First-principles data

Calculations on Ti$_3$Fe$_3$Mn$_2$O$_{12}$ (P1) with r²SCAN+U yield a density of 4.79 g/cm3. Calculations on K$_2$As$_4$O$_7$ (C2) with GGA-PBEsol yield an atomic volume of 19 Å³ per atom. With r2SCAN meta-GGA, we obtain for PaCsO$_3$ (P6$_3$/mmc) an atomic volume of 20 Å³ per atom. Calculations on AlTcSi (Fdd2) with r2SCAN meta-GGA yield a net spin moment of 0.0 μB/atom. With HSE06 hybrid DFT, we obtain for AgCsBr$_2$ (Cmcm) a calculated bandgap of 3.3 eV. With GGA-PBE, we obtain for CeB2 (P6/mmm) a G-modulus of 133.9 GPa and a Young's modulus of 310 GPa. With r2SCAN meta-GGA, we obtain for AlHTe (R-3) a calculated bandgap of 3.2 eV. Calculations on VCl2 (Pnnm) with r²SCAN+U+rVV10 yield a net spin moment of 0.0 μB/atom. With r2SCAN meta-GGA, we obtain for Ba$_2$TeClF$_2$ (Cmmm) an E$_f$ of -3.2 eV atom⁻¹. With r2SCAN meta-GGA, we obtain for Zn$_{14}$Au$_3$Ca$_2$ (R$\bar{3}$m) a density of 8.36 g/cm3, a signed distance to the hull of all other phases (positive above) of 26 meV per atom, an atomization energy per atom of 2.12 eV atom⁻¹ and a total DOS at the Fermi energy of 0.30 per eV per atom. Calculations on CuAgKF$_6$ (C2/c) with r2SCAN meta-GGA yield a maximum magnetic moment on an individual atom of 1.15 Bohr magnetons and a saturation magnetisation μ_0M_s of 0.00 T. Calculations on EuVO2N (P4/mmm) with r2SCAN meta-GGA yield an E$_f$ of -2.4 eV atom⁻¹. Calculations on CmF$_3$ (P6$_3$/mmc) with r2SCAN meta-GGA yield an E$_f$ of -4.2 eV atom⁻¹. Calculations on AuLi$_2$Cl$_3$ (R$\bar{3}$m) with r²SCAN+rVV10 yield an E$_f$ of -1.5 eV atom⁻¹. Calculations on TaRuNa$_2$O$_6$ (R3) with r2SCAN meta-GGA yield a net spin moment of 0.0 μB/atom. With GGA-PBE, we obtain for MAX phase Zr$_2$BSe (without spin polarization) an E$_f$ of -1.1 eV atom⁻¹.